With r2SCAN, we obtain for orthorhombic TiTa2C3 (titanium tantalum carbide) (Immm) an enthalpy of formation of -0.85 eV/atom.
With r2SCANh, we obtain for monoclinic Li6ScZr2N5 (lithium scandium zirconium nitride) (Cm) an enthalpy of formation of -1.17 eV/atom.
Calculations on trigonal intermetallic MgNi21Pt42Ag8 (P3m1) with r2SCAN yield an enthalpy of formation of -0.13 eV/atom.
Calculations on triclinic Mn10AlSi9N20 (P1) with r2SCAN yield an enthalpy of formation of -1.03 eV/atom.
Calculations on tetragonal YAgTe2 (yttrium silver telluride) (P-42_1m) with r2SCAN yield an enthalpy of formation of -1.09 eV/atom.
With r2SCAN+rVV10, we obtain for cubic Mg3ZnSe4 (magnesium zinc selenide) (P-43m) an enthalpy of formation of -1.28 eV/atom.
With r2SCAN+U+rVV10, we obtain for Pb2Mn5O12 (P-1) an enthalpy of formation of -1.75 eV/atom.
With r2SCAN, we obtain for tetragonal CaSn2Te3 (calcium tin telluride) (I4/mmm) an enthalpy of formation of -0.81 eV/atom.
With r2SCAN+rVV10, we obtain for monoclinic Ag2BeSiSe4 (Pc) an enthalpy of formation of -0.46 eV/atom.
Calculations on LiMgPdSn-type TiFeCoAl with r2SCAN+rVV10 yield an enthalpy of formation of -0.47 eV/atom.
Calculations on ScTa27As18S18 (Cm) with r2SCAN yield an enthalpy of formation of -0.94 eV/atom.
Calculations on trigonal intermetallic TaIr7 (P-3m1) (treated as non-magnetic) with r2SCAN yield an enthalpy of formation of -0.34 eV/atom.
Calculations on tetragonal Sr2YGa2S6F (P-42_1m) with r2SCAN+rVV10 yield an enthalpy of formation of -1.88 eV/atom.
Calculations on triclinic In4Sn3Ta3S20 (indium tin tantalum sulfide) (P1) with r2SCAN yield an enthalpy of formation of -0.68 eV/atom.
With PBEsol, we obtain for hexagonal Hf5In2B8 (hafnium indium boride) (P-6m2) an enthalpy of formation of -0.88 eV/atom.
With r2SCAN, we obtain for spinel Li2MgTi3O8 an enthalpy of formation of -3.09 eV/atom.